| Crystal | Space group | Method | Average Bader volume of Ca [Å^3] | Average Bader volume of Mg [Å^3] | Average Bader volume of Ga [Å^3] |
|---|---|---|---|---|---|
| Ca8MgGa2 | Immm, #71 | r²SCAN | 20.4 | 67.9 | 62.7 |